First-principles data

ZnGeTeO$_{6}$ (P4$_{2}$nm), temperature: 300 / hybrid DFT (HSE06) / lattice thermal conductivity along the most conductive direction at 300 K from the Boltzmann transport equation with HSE06: 16.59 W m-1 K-1 / average isotopically pure lattice thermal conductivity at 300 K (BTE, HSE06): 16.19 W m-1 K-1 / relative contribution of four-phonon processes to the scattering of heat-carrying modes at 300 K, from the Boltzmann transport equation with HSE06: 5.1 % / mean free path above which phonons carry half of the heat at 300 K (Boltzmann transport, HSE06): 70.5 nm / phonon thermal conductivity along a at 300 K from the BTE with HSE06 force constants: 15.26 W m-1 K-1 / phononic thermal conductivity κ$_{ph}$ parallel to the crystallographic b axis at 300 K from the BTE at the HSE06 level: 15.26 W m-1 K-1
CaMg$_{2}$(PO$_{4}$)$_{2}$ (P-3) / hybrid DFT (HSE06) / lattice thermal conductivity along the most conductive direction at 300 K from the Boltzmann transport equation with HSE06: 3.38 W m-1 K-1
Ga2Te5 (I4/m), temperature: 300 / HSE06+D3 / lattice thermal conductivity along the most conductive direction at 300 K from the Boltzmann transport equation with HSE06: 3.80 W m-1 K-1 / average isotopically pure lattice thermal conductivity at 300 K (BTE, HSE06): 3.24 W m-1 K-1 / relative contribution of four-phonon processes to the scattering of heat-carrying modes at 300 K, from the Boltzmann transport equation with HSE06: 7.6 % / mean free path above which phonons carry half of the heat at 300 K (Boltzmann transport, HSE06): 50.8 nm / phonon thermal conductivity along a at 300 K from the BTE with HSE06 force constants: 2.88 W m-1 K-1 / phononic thermal conductivity κ$_{ph}$ parallel to the crystallographic b axis at 300 K from the BTE at the HSE06 level: 2.88 W m-1 K-1
VO(AsO$_{4}$) (P4/n), temperature: 300 / HSE06+D3 / lattice thermal conductivity along the most conductive direction at 300 K from the Boltzmann transport equation with HSE06: 11.63 W m-1 K-1 / average isotopically pure lattice thermal conductivity at 300 K (BTE, HSE06): 8.91 W m-1 K-1 / relative contribution of four-phonon processes to the scattering of heat-carrying modes at 300 K, from the Boltzmann transport equation with HSE06: 8.2 % / mean free path above which phonons carry half of the heat at 300 K (Boltzmann transport, HSE06): 35.7 nm / phonon thermal conductivity along a at 300 K from the BTE with HSE06 force constants: 11.63 W m-1 K-1 / phononic thermal conductivity κ$_{ph}$ parallel to the crystallographic b axis at 300 K from the BTE at the HSE06 level: 11.63 W m-1 K-1